DFT results

## rhombohedral MgYRh4Sb2 (magnesium yttrium rhodium antimonide) [R-3m], (11-20) surface plane, 11.1-Å-thick slab
HSE results
density of states within about 0.2 eV of the Fermi energy: 0.414 states/eV per atom

## Mg2Cu3P [P63/mmc], (10-10) surface, 8.6 Å film
HSE results
density of states within about 0.2 eV of the Fermi energy: 0.102 states/eV per atom

## cubic Li2CaGe (lithium calcium germanide) [Fm-3m], (110) surface plane, 11.6-Å-thick slab
SCAN+rVV10 results
workfunction: 3.0 eV

## Hf4Se [I-42d]
HSE results
density of states within about 0.2 eV of the Fermi energy: 0.179 states/eV per atom

## LuNbO4 [C2/m], (001) surface, 13.5 Å film
HSE results
calculated Eg: 4.8 eV

## Sn3TeSeS2 [P-1]
GGA-PBEsol results
average nearest-neighbor distance around Se (CN = 5): 2.969 Å

## tetragonal BaScAs (barium scandium arsenide) [P4/nmm], (101) surface plane, 15.9-Å-thick slab
r²SCAN results
surface energy σ: 0.9 J m-2

## tetragonal Mg-Pd-Zn compound MgPd9Zn2 [P4/mmm]
HSE results
density of states within about 0.4 eV of the Fermi energy: 0.639 states/eV per atom

## Ca2HfO4 [Pbam], (100) surface, 8.5 Å film
DFT-LDA results
CBM depth below vacuum: 3.6 eV

## rhombohedral HfTiSnS6 (hafnium titanium tin sulfide) [R3]
rVV10 results
VRH shear modulus G: 19.93 GPa
Hill Young's modulus EH: 50.66 GPa
C11: 113.2 GPa
C12: 37.46 GPa
C13: 12.26 GPa

## tetragonal Ir-Pt-Al compound Ir3PtAl4(110) slab [P4/mmm], 8.2-Å-thick slab
GGA-PBEsol results
workfunction: 5.1 eV

## rhombohedral Ag-Cu-Al compound Ag3Cu2Al3(11-20) slab [R3m], 4.2-Å-thick slab
HSE12s results
calculated Eg: 0.0 eV

## Rb2PdCl3I [Amm2]
r²SCAN results
enthalpy of formation: -1.5 eV/atom

## orthorhombic Sr-Al compound SrAl [Cmcm], neutral interstitial O, in the aluminum-rich limit, using a cell of 32 atoms
SevenNet-l3i5 (machine-learned potential) results
defect formation enthalpy ΔHf: -4.7 eV

## cubic Cs2VBr6 (cesium vanadium bromide) [Fm-3m], Pb atom occupying a vanadium lattice site, 1 in every 4 substituted
WC results
net spin magnetisation per cell: 3 Bohr magnetons
maximum local spin moment: 1.174 Bohr magnetons

## orthorhombic Ta-Nb-Ru-Rh compound TaNbRu4Rh2 [Pmm2], neutral Ru vacancy (site 4 of 4), 32-site supercell, all Δμ = 0 relative to the elemental phases
MS-B86bl results
remark: doubtful: it includes the strain energy of another functional's geometry
defect formation enthalpy ΔHf: 2.4 eV

## YAgSe2 [P212121], (001) surface, 20.4 Å film
HSE results
average nearest-neighbor distance ⟨dNN⟩: 2.691 Å
geometric slab thickness excluding atomic radii: 20.24 Å
shortest interatomic distance: 2.522 Å

## tetragonal Mo-Cu compound MoCu [P4/mmm]
r2SCAN+SOC results
calculated Eg: 0.0 eV

## tetragonal Ti-Pd-In-Bi compound Ti2Pd2InBi [I-42d]
SevenNet-0+D3(BJ) (machine-learned potential) results
B0: 120 GPa

## tetragonal Na5CuO2S [P4/mmm], Co atom occupying a Cu lattice site, 1 in every 4 substituted
HSE results
calculated width of the largest electronic gap close to EF: 2.690 eV
calculated energy separation between the highest filled and lowest empty states: 2.690 eV
net spin magnetisation per cell: 2 Bohr magnetons
maximum local spin moment: 1.959 Bohr magnetons

## tetragonal Nb-W-Mo compound NbWMo3(110) slab [I4mm], 6.7-Å-thick slab
r²SCAN results
surface energy σ: 3.1 J m-2

## orthorhombic V-W-Mo compound V3W3Mo2 [Immm]
PET-OMat-S (machine-learned potential) results
B0: 243 GPa

## cubic Y-Pd-Zn compound YPdZn4 [F-43m], Hf atom occupying an Y lattice site, 1 in every 4 substituted
MACE-MPA-0 (machine-learned potential) results
remark: doubtful: the cells may differ in a second way, such as a distortion that only some of them made, so their differences needn't come from the stated change
energy of substitution: 0.9 eV

## tetragonal Ru-Co-In compound RuCo4In3 [P4/mmm]
PBEsol+DMFT results
largest long-lived d-shell local moment in the paramagnetic state: 0.868 Bohr magnetons
max. d-shell μ_inst: 1.607 Bohr magnetons
mass enhancement m*/m: 2.223